First-principles data

* rutile TiO2 (#136), substitutional hydrogen on the oxygen site (H_{O}): DD-RSH-CAM (remark: this method missed its lab check) ε(0/+1) − E_v 3.32 eV, E_c − ε(0/+1) 0.76 eV; vs measured: TiO2 (phase not stated): defect level below the conduction band 20 meV (for H, shallow donor)
* amorphous Ga2O3, Ga atom (bonded to 6 O; 3.83 Å from the defect) at an O vacancy (charge +2; the missing O was bonded to 4 Ga; nearest metals Ga at 2.1 Å, Ga at 2.2 Å, Ga at 2.3 Å, Ga at 2.4 Å and Ga at 3.3 Å): LAK on r2SCAN geometries (remark: such values missed their lab check; a learned potential made the glass) C_Q (e²qQ/h) of ⁷¹Ga -15.0 MHz
* HfZrO4 (Pc), Al on Hf's site next to N on O's site, an ordered alloy, in its lowest form at each charge: DD-r2SCAN (remark: not checked against measurements) ε(+1/+3) − E_v 2.35 eV, linear pressure coefficient of ε(+3/+1) − E_VBM -2 meV/GPa, ∂(E_CBM − ε(+3/+1))/∂P 15 meV/GPa
* 4H-SiC, As_{i} diffusion, path: the lowest for long-range travel within one plane, charge +1: r2SCAN (remark: a change of spin could lower the barrier; not checked against measurements) migration barrier 3.16 eV
* an isolated pair of neutral Ti and Sb atoms, lowest electronic state found, relative to the separate atoms: scalar-relativistic PBE0 (remark: not checked against measurements) potential energy of interaction with the atoms 0.6 Å apart 1048.7 eV, potential energy of interaction with the atoms 0.7 Å apart 609.3 eV, potential energy of interaction with the atoms 0.8 Å apart 378.9 eV, potential energy of interaction with the atoms 0.9 Å apart 248.4 eV, potential energy of interaction with the atoms 1 Å apart 167.0 eV, potential energy of interaction with the atoms 1.1 Å apart 112.5 eV
* amorphous mixed oxide of indium, gallium and zinc in the atomic proportions 3:1:2, O atom (bonded to 1 In and 3 Zn; to 1 In and 4 Zn without the defect; 2.86 Å from the defect) at an O vacancy (charge 0; the missing O was bonded to 2 In, 1 Ga and 1 Zn; nearest metals In at 1.5 Å, In at 1.7 Å, Ga at 2.3 Å, Zn at 2.9 Å and Ga at 3.4 Å): r2SCAN (remark: such values missed their lab check; a learned potential made the glass; includes a lasting rearrangement of the glass) oxygen-17 quadrupolar coupling C_Q -1.38 MHz, electric field gradient asymmetry parameter 0.43
* Ni6MgSi6 (#191), r2SCAN structure: LAK + Boltzmann transport with a constant mean free path (remark: the same calculation in r2SCAN missed its lab check; so anisotropic that a polycrystal's value can lie far from the mean) apparent carrier density 1/(e·abs(⟨R_H⟩)) at 295 K 2.24 ×10²² cm⁻³, Hall mobility per nm of mean free path at 295 K 1.86 cm²/(V s)
* O vacancy near the amorphous ZrO2/amorphous SiO2 interface, 0.3 Å into the amorphous ZrO2 from interface 1, total charge +1, reaction: H in the O vacancy → the vacancy + H on a nearby anion: HSE06 + transition-state theory with a kT/h prefactor (remark: one path at one site in one model; may include a change elsewhere in the stack; not checked against measurements) log10 of the forward rate constant (s⁻¹) from the ZPE-corrected barrier at 125 °C -11.5, log10 of the forward rate constant (s⁻¹) from the ZPE-corrected barrier at 400 °C -1.3
* clean Ru(0001) surface, band of the symmetric Mo-O stretch of O bonded to Mo and Ru (one mode per cell) at the reacting site after the step MoO2Cl2 → MoO2Cl* + Cl*, 1.0 nm² cell: r2SCAN+rVV10 (remark: the product may have lower forms) average length of the stretching bonds 1.778 angstrom, longitudinal Cartesian force constant between the bonded atoms 28.6 eV/Å²
* wurtzite Al0.67Sc0.33N with 8.33% Ca and 8.33% Si on the cation sublattice, stress-free, one quasi-random Al24Sc16Si4Ca4N48 cell: LDA (remark: the same calculation in r2SCAN+rVV10 missed its lab check) kt² 28.0 %
* heavily doped InGaZnO4 (R3m) in which 1.4×10²¹ silicon atoms per cm³ replace 11.1% of the gallium atoms, crystal with Ga and Zn in separate layers, periodic array of neutral dopants, at the undoped r2SCAN lattice, no spin-orbit coupling: HSE06 on r2SCAN geometries (remark: this method missed its lab check) Fermi energy measured from the top of the valence band 4.223 eV, increase in the optical absorption threshold energy 1.241 eV, m*_e,opt 0.447 m0, unscreened plasma energy ħω_p 2.05 eV
* solid Co(tBu-amd)2, molecular crystal, space group Aea2, 2 formula units per primitive cell: rev-vdW-DF2 mean Co-N bond length 2.001 angstrom, shortest intermolecular H···H distance 2.09 angstrom, shortest intermolecular C···H distance 2.83 angstrom, shortest intermolecular C···C distance 3.61 angstrom
* wurtzite AlN (P63mc), C on N's site next to O on N's site, in its lowest form at each charge: r2SCAN (remark: the pair may not be bound; not checked against measurements) relaxation volume at charge +2, Fermi level at the top of the valence band 4.3 Å³, trace of the relaxation volume tensor for q = +2, E_F at the CBM 17.8 Å³, rate of change of the formation energy with equibiaxial tensile strain in (001), charge +2, Fermi level at the top of the valence band 71 meV/%, strain derivative of the defect formation energy for uniaxial stress along [100] (tensile strain positive), charge state +2, E_F at the VBM, minimum over defect orientations 0 meV/%, maximum strain derivative of the defect formation energy over orientations, uniaxial tension along [100], charge state +2, Fermi level at the VBM 62 meV/%
* AlIr (#221), free-standing [100] nanowire (d = 0.83 nm), 12 atoms per repeat, as Al6Ir6: r2SCAN (remark: this method missed its lab check on elements' work functions) work function 4.49 eV
* gaseous AlMe2(OtBu), name: (tert-butoxo)dimethylaluminium: B2GP-PLYP-D3(BJ)//ωB97X-D3(BJ) (remark: not checked against measurements) vertical ionisation energy (VIE) 9.38 eV, adiabatic ionization potential 8.82 eV
* gas-phase DI channel e⁻ + IrHF2 → 2e⁻ + IrF2⁺ + H: CCSD(T)//ωB97X-D3(BJ) (remark: not checked against measurements) thermodynamic energy threshold E_thr at 0 K 13.35 eV
* amorphous HfO2 between TiN(001) electrodes with 5.2 more O per nm², Hf atom (bonded to 7 O at 2.02 to 2.54 Å; 3.4 Å into the amorphous HfO2 from the electrode's outer plane) in a stack: LAK ΔSCF on r2SCAN geometries (remark: atoms' shifts narrowly missed their lab check; one small model of the interface; the stack has a lower, rebuilt form; the oxide's binding energies are probably too high) ΔBE (Hf 4f, Fermi-referenced solid minus vacuum-referenced HfF4 gas) -8.57 eV
* dissociative electron capture by gaseous C5F12 to give CF3CFCF2CF2CF3 + F⁻, parent molecule: perfluoropentane: ωB97M-V//ωB97X-D3(BJ) (remark: not checked against measurements) thermodynamic energy threshold E_thr at 0 K 1.58 eV
* the reaction Al(CH3)2ClI* + TiI3* → Ti(CH3)I3* + Al(CH3)ClI* on Al-terminated Al3Ti(110): optB88-vdW//rev-vdW-DF2 (remark: this method puts whole depositions too far uphill) energy change of the surface reaction, each species adsorbed on its own -0.29 eV
* Mo(110), with half a layer of O in threefold hollows (2×1), after adsorbing 7.2 Cl per nm², reaction HCl(g) → Cl(surface) + 1/2 H2(g), 1.12 nm² cell: rev-vdW-DF2//r2SCAN+rVV10 (remark: r2SCAN+rVV10 missed its lab check; a rebuilt layer, which a real surface needn't reach) mean ΔE_rxn from zero up to this coverage -1.07 eV
* wurtzite-type AlN containing O at 6.25% of anion sites and charge-balancing cation vacancies at 2.08% of cation sites, stress-free, Al47N45O3 cell, single domain: PBEsol (remark: not checked against measurements) e33 piezoelectric coefficient 1.55 C/m2, e31 piezoelectric coefficient -0.69 C/m2, e15 piezoelectric coefficient -0.35 C/m2, effective thin-film piezoelectric coefficient e31,f -1.17 C/m2
* fluorinated wz-ZnO(10-10), 11.9 F nm⁻², reaction Zn(OCH3)* + F* + CH3OH(g) → Zn(OCH3)2* + HF(g) at a top Zn atom (originally bonded to 4 F and 1 O), 1.34 nm² cell: HSE06-D3(BJ)//r2SCAN+rVV10 (remark: not checked against measurements; the surface is metastable, as it has a lower form) ligand-uptake reaction energy 0.10 eV
* a-SiO2 with an OH site density of 4.1 sites/nm², reaction C4H12NOSi* + H* → C4H13NOSi at a full inhibitor layer of bis(dimethylamino)dimethylsilane (bound by SiMe2(NMe2)2 + H* → SiC4H12N* + C2H7N; 2.1 per nm²), 1.45 nm² cell: ωB97M-V//r2SCAN+rVV10 (remark: r2SCAN+rVV10 missed its lab check on layers' densities and losses; one patch of a glass that a learned potential made; the adsorbed product is no minimum; the slab has a lower form) reaction energy to the adsorbed products 1.87 eV, gaseous product desorption energy 0.71 eV
* a-MoO3 with 4.1 OH/nm² (Mo native oxide model), reaction C3H9OSi* + H2 → C3H10OSi + H* at a full inhibitor layer of (dimethylamino)trimethylsilane (bound by SiMe3(NMe2) + H* → SiC3H9* + C2H7N; 2.7 per nm²), 1.46 nm² cell, gas at 10 Pa: transition-state theory on optB88-vdW//r2SCAN+rVV10 (remark: r2SCAN+rVV10 missed its lab check on layers' densities and losses; a higher saddle may lie on the way; one patch of a glass that a learned potential made) Arrhenius activation energy referenced to the adsorbed state at 250 °C 1.29 eV, log k (base 10, k in s⁻¹) for the surface reaction from the adsorbed state at 250 °C -1.2, lg(k_rev/s⁻¹), T = 250 °C 7.8, log10 of the reactive uptake coefficient at 250 °C -15.4